Calculated properties

The (101) surface of CdIn2Se4 (I-42m) (10.6 Å film) was studied in revTPSS (remark: doubtful: it includes the strain energy of another functional's geometry), where its surface energy σ equals 0.40 J/m².

A (010)-oriented surface of NiPdSi2 (P2_1/m, monoclinic) (6.8 Å slab) was studied in SevenNet-l3i5 (machine-learned potential), where its surface energy σ equals 1.42 J/m².

Within DFT (LDA), a (100)-oriented surface of CuCoSi2 (Pmn2_1, orthorhombic) (5.1 Å slab) (remark: doubtful: it includes the strain energy of another functional's geometry) is found to have a surface energy σ of 1.93 J/m².

Within DFT-PBE, a (001)-oriented surface of rock-salt PbS (11.9 Å slab) (remark: doubtful: it includes the strain energy of another functional's geometry) is found to have a surface energy σ of 0.16 J/m².